Simulation summary

- a-InGaZnO (In:Ga:Zn = 2:1:3), Zn atom (with a share of the trapped electrons; neighbours O at 2.01, 2.05 and 2.09 Å; nearest metal In at 2.77 Å; 3.52 Å from the defect) at interstitial H (charge -1; as a hydroxyl; nearest metals Zn at 2.5 Å, In at 2.5 Å, Zn at 2.5 Å, Zn at 2.6 Å and In at 2.7 Å): LAK on r2SCAN geometries (remark: such values missed their lab check; a learned potential made the glass; it may ionize in a larger cell; metals trap two of the electrons, and in HSE06 such forms are almost never as stable as charge +1) quadrupole coupling C_Q of ⁶⁷Zn 9.1 MHz, field-gradient asymmetry η 0.61
- non-crystalline In-Zn oxide of metal composition In:Zn = 1:2, Zn atom (bonded to 4 O; 2.93 Å from the defect) at interstitial H (charge -1; as H on metal; nearest metals Zn at 1.7 Å, In at 2.0 Å, Zn at 2.7 Å, In at 2.8 Å and Zn at 2.9 Å): r2SCAN meta-GGA (remark: such values missed their lab check; a learned potential made the glass; usually not the lowest form at this charge; includes a lasting rearrangement of the glass) quadrupole coupling C_Q of ⁶⁷Zn -20.7 MHz, field-gradient asymmetry η 0.57